Within rev-vdW-DF2, PF3 (phosphorus trifluoride) (No. 40) (remark: doubtful) is found to have a hole effective mass mh* harmonically averaged over directions of 6.321 m_0.

Ru3Pt2Ag (No. 8) ((001) biaxial strain, ε∥ = +1%, ε⊥ = 0) was studied in DFT (PBEsol), where its density of states within about 0.2 eV of the Fermi energy equals 1.172 states/eV per atom, its strain energy Es equals 5.438 meV atom⁻¹ and its average of the two in-plane principal stresses (tension taken as positive) equals 5.956 GPa.